DFT results

With r²SCAN+U+rVV10, we obtain for TlNiRhCl6 (P312, trigonal) a volume per atom of 25.6 Å^3/atom.

With r²SCAN+rVV10, we obtain for OsBrCl6 (C2/c, monoclinic) a volume per atom of 28.1 Å^3/atom.

Calculations on ScNi2Sb (P63/mmc, hexagonal) with r2SCAN yield a volume per atom of 15.7 Å^3/atom.

Calculations on NiAl5 (I4/mcm) with r2SCAN yield a volume per atom of 15.5 Å^3/atom.